When the (100) face of magnesium mercury silicide (Mg4Hg2Si) [P4/mmm] is calculated with r²SCAN, the surface energy is 0.73 J/m2.